Calculated properties

Crystal & Space group & Case & Method & Result & expt. \\
\hline
Ti4InC2P & P-6m2 & Ta substituting for Ti (site 2 of 2), 1 in 16 & r2SCAN meta-GGA & a 3.163 Å; lattice parameter c 12.81 Å; mean dopant-site bond length (CN = 3) 2.137 Å; volumetric strain based on volume per atom 0.255 % & - \\
Sc4Sb3Se & Cmmm & - & r2SCAN meta-GGA & a 8.198 Å; b 11.56 Å; lattice parameter c 4.086 Å & - \\
MgCo2V2O8 & C2/m, No. 12 & germanium replacing vanadium, 1-in-4 replacement & r2SCAN meta-GGA & a 9.850 Å; b 5.893 Å; lattice parameter c 5.753 Å; mean dopant-site bond length (CN = 4) 1.773 Å; volumetric strain based on volume per atom -1.014 % & - \\
In5Ga3Te4Se4 & P3m1, No. 156 & iodine replacing selenium (site 2 of 4), 1-in-12 replacement & r2SCAN+D3(BJ) & a 4.107 Å; lattice parameter c 34.20 Å; mean dopant-site bond length (CN = 3) 2.914 Å; volumetric strain based on volume per atom 1.760 % & - \\
Pd & Fm-3m & - & r2SCAN meta-GGA & a 3.909 Å & a = 3.89 Å (fcc) \\
Ba8AgAs5 & I-4, No. 82 & germanium replacing arsenic (site 1 of 2), 10% Ge doping & r2SCAN meta-GGA & a 10.08 Å; lattice parameter c 9.989 Å; mean dopant-site bond length (CN = 8) 3.466 Å; volumetric strain based on volume per atom 0.439 % & - \\
Pt2Cu & P3m1, No. 156 & silver replacing copper (next to 3 Cu and 9 Pt), 1-in-12 replacement & r2SCAN meta-GGA & a 5.465 Å; lattice parameter c 6.659 Å; mean dopant-site bond length (CN = 12) 2.785 Å; volumetric strain based on volume per atom 0.926 % & - \\
Li8PtO6 & R-3 & Mn substituting for Li (12-fold site), 6.25% Mn & HSE06 hybrid DFT & a 5.321 Å; lattice parameter c 15.21 Å; mean dopant-site bond length (CN = 12) 2.433 Å; volumetric strain based on volume per atom 5.341 % & - \\
Ag2Al & P4/nmm, No. 129 & platinum replacing silver (next to 12 Ag), 1-in-16 replacement & r2SCAN meta-GGA & a 2.866 Å; lattice parameter c 12.18 Å; mean dopant-site bond length (CN = 12) 2.884 Å; volumetric strain based on volume per atom -0.846 % & - \\
BiGaO3 & Pmc2_1, No. 26 & - & r2SCAN meta-GGA & a 3.642 Å; b 5.855 Å; lattice parameter c 6.032 Å & - \\
gallium vanadate (GaVO4) & Pnc2, No. 30 & silicon replacing gallium, 25% Si doping & r2SCAN meta-GGA & a 4.716 Å; b 4.389 Å; lattice parameter c 5.475 Å; mean dopant-site bond length (CN = 6) 1.812 Å; volumetric strain based on volume per atom -3.213 % & - \\
Ba2TlNbO6 & R-3, No. 148 & - & r2SCAN meta-GGA & a 5.970 Å; lattice parameter c 14.54 Å & - \\
PtSeTe & C2/m, No. 12 & antimony replacing tellurium, 1-in-12 replacement & DFT (PBEsol) & a 12.17 Å; b 3.891 Å; lattice parameter c 6.748 Å; mean dopant-site bond length (CN = 3) 2.674 Å; volumetric strain based on volume per atom -0.234 % & - \\
ScZr2Co & Pnma & - & r2SCAN meta-GGA & a 6.199 Å; b 9.082 Å; lattice parameter c 5.740 Å; density ρ 5.885 g cm⁻³; average nearest-neighbor distance ⟨dNN⟩ 2.521 Å; minimum distance between any two atoms 2.509 Å & - \\
InSiTe3 & - & germanium replacing indium in a sheet, 1-in-6 replacement & r2SCAN meta-GGA & a 7.095 Å; z_max − z_min of the atomic positions 3.796 Å; mean dopant-site bond length (CN = 6) 2.967 Å; change in the in-plane area per atom -0.657 % & - \\
SnSTe & R3m, No. 160 & - & r2SCAN meta-GGA & a 7.902 Å; lattice parameter c 19.15 Å & - \\